crystal	space group	case	functional	remark	result
Sc2InAlN4	P4/mmm, no. 123	neutral antisite Sc on the Al sublattice, supercell size: 32 atoms	r2SCAN	-	average outward movement of the atoms coordinating the defect site 0.077 Å; maximum host-atom displacement 0.110 Å
La7Bi2SbN2	I4/mmm, no. 139	neutral missing La atom (site 1 of 3), supercell size: 24 atoms	LDA	-	DOS within ~0.4 eV of EF 0.707 states/eV per atom
Mg2Ti4CN	P-3m1	B substituting for C, 1 in 4	HSE06	-	ΔE_sub 1.47 eV
CaPb2Br6	-	isolated sheet	HISS	-	EA 3.70 eV
Zr2MnRh	P4/mmm, no. 123	(110)-oriented surface, 4.5-Å-thick slab	HISS	doubtful: it includes the strain energy of another functional's geometry	γ_surf 2.57 J m-2
SrPtPoO6	P312, no. 149	(11-20)-oriented surface, 10.8-Å-thick slab	HSE06	-	ionization potential (IP) 6.78 eV
GeSiC	I-4m2, no. 119	Ga on the Si site, site fraction 1/10	PET-MAD-S 1.6 (machine-learned potential)	-	ΔE_sub -0.40 eV
Sn5Ge5Si2	Cm, no. 8	neutral missing Si atom (site 2 of 2), supercell size: 36 atoms	r2SCAN	-	maximum host-atom displacement 2.396 Å
Ga2SeS	-	isolated sheet	LDA	doubtful	hole effective mass (harmonic mean over directions) 2.979 m0
Hf3ZrSe5Te3	P1, no. 1	Ti on the Hf site (next to 4 Se and 2 Te), site fraction 1/6	SevenNet-l3i5+D3(BJ) (machine-learned potential)	-	ΔE_sub 0.75 eV
Ni3Au2CuSn6	P-31m, no. 162	-	PBEsol	-	computed electronic band gap 0.00 eV
Y3Pt	Pnma, no. 62	-	HISS	-	computed electronic band gap 0.00 eV
Nb5W4Al	P4/mmm, no. 123	neutral missing W atom (14-fold site), supercell size: 40 atoms	r2SCAN	-	average outward movement of the atoms coordinating the defect site -0.021 Å; maximum host-atom displacement 0.065 Å
L12 Pt3Sn	Pm-3m	Mo substituting for Sn, 1 in 8	HSE06	-	DOS within ~0.4 eV of EF 0.271 states/eV per atom; spin polarization near EF 9.93 %; net μ_spin per cell 2.109 μB; maximum spin magnetic moment on a single atom 1.553 μB
CeFe2P2	I4/mmm	(100) surface, 5.7 Å film	PBEsol	-	DOS within ~0.2 eV of EF 1.565 states/eV per atom
Nb2VNi	Ama2, no. 40	-	r2SCAN	-	DOS within ~0.4 eV of EF 1.189 states/eV per atom; Hill-averaged shear modulus GH 85.11 GPa; polycrystalline Young's modulus (Hill) 223.0 GPa; mixing enthalpy with respect to Pm-3n V3Ni and Pm-3n Nb3Ni 42.67 meV atom⁻¹; Poisson's ratio νH in the Hill approximation 0.310; polycrystalline P-wave velocity 6.156 km s⁻¹
full-Heusler Co2MnGa	-	Hf on the Mn site, x_Hf = 25%	r2SCAN	-	unit-cell edge length a 5.762 Å; average distance from the impurity site to the 8 nearest atoms 2.554 Å; relative change in volume per atom 4.589 %
YNi4As2	P4_2/mnm, no. 136	neutral missing Y atom, supercell size: 28 atoms	HSEsol	-	DOS within ~0.4 eV of EF 0.516 states/eV per atom
VOF3 (vanadium oxytrifluoride)	P2_1/c, no. 14	isolated sheet, 2-layer stack	HISS	-	ionization potential (IP) 12.16 eV
HfAg3	P4/nmm	(100) surface, 8.0 Å film	SG4	-	DOS within ~0.2 eV of EF 0.515 states/eV per atom
Sr4Te3	R-3m	neutral Sr vacancy (6-fold site), 28-atom cell	LDA	doubtful: the moment doesn't fit the electron count, so bands are partly filled on this k-mesh	net μ_spin per cell 0.887 μB; maximum spin magnetic moment on a single atom 0.106 μB
LuTeH	P-6m2, no. 187	-	PBEsol	-	hole effective mass (harmonic mean over directions) 0.144 m0; Hill-averaged shear modulus GH 62.83 GPa; polycrystalline Young's modulus (Hill) 149.4 GPa; elastic stiffness coefficient c11 151.7 GPa; elastic stiffness coefficient c12 40.55 GPa
NbMoSe3Te	Pmn2_1, no. 31	isolated sheet, 1 monolayer	LDA	-	DOS within ~0.2 eV of EF 0.879 states/eV per atom
Fr2TaCl6	Fm-3m, no. 225	(111)-oriented surface, 18.0-Å-thick slab	HSEsol	doubtful: the cells may be in different spin or electronic states, so their differences needn't come from the stated change	DOS within ~0.2 eV of EF 0.865 states/eV per atom